r²SCAN+rVV10 run on SnZnCu2Te2Se2 (C2) finished: shear modulus of elasticity = 25 GPa, E-modulus = 66 GPa
r2SCAN meta-GGA run on Nb4Ba2O7 (I4/mmm) finished: shear modulus of elasticity = 87 GPa, E-modulus = 221 GPa
r²SCAN+rVV10 run on KLi3TiO4 (I41/a) finished: shear modulus of elasticity = 41.2 GPa, E-modulus = 102 GPa
r2SCAN meta-GGA run on Tc3Sc2Si (P6_3/mmc) finished: shear modulus of elasticity = 59 GPa, E-modulus = 160 GPa
DFT (PBEsol) run on Ni2Cu12SiTe12 (P1) finished: shear modulus of elasticity = 10 GPa, E-modulus = 28 GPa
r2SCAN meta-GGA run on Os4Nd3Ge13 (Pm-3n) finished: shear modulus of elasticity = 69 GPa, E-modulus = 174 GPa
r²SCAN+rVV10 run on Hf2BBi (P6_3/mmc) finished: shear modulus of elasticity = 64 GPa, E-modulus = 163 GPa
r²SCAN+rVV10 run on V2O5·3H2O (C2) finished: shear modulus of elasticity = 17 GPa, E-modulus = 44 GPa
r2SCAN meta-GGA run on Zr3AsN3 (P-31m) finished: shear modulus of elasticity = 56 GPa, E-modulus = 148 GPa
r²SCAN+rVV10 run on B2AsP (R3m) finished: shear modulus of elasticity = 155 GPa, E-modulus = 350 GPa
r2SCAN meta-GGA run on Pd2Pt5Hg2Bi4Te2 (R-3m) finished: shear modulus of elasticity = 20 GPa, E-modulus = 57 GPa
r2SCAN meta-GGA run on CrCoB (Pnma) finished: shear modulus of elasticity = 155 GPa, E-modulus = 377 GPa
r2SCAN meta-GGA run on NiFeTa2Ge2 (P2_1/m) finished: shear modulus of elasticity = 89 GPa, E-modulus = 232 GPa
r2SCAN meta-GGA run on AlLa2GeO6 (C2/m) finished: shear modulus of elasticity = 67 GPa, E-modulus = 177 GPa
r2SCAN meta-GGA run on IrRe3Y2 (R-3m) finished: shear modulus of elasticity = 60 GPa, E-modulus = 163 GPa
r2SCAN meta-GGA run on Al2NbTi (Cmmm) finished: shear modulus of elasticity = 71 GPa, E-modulus = 181 GPa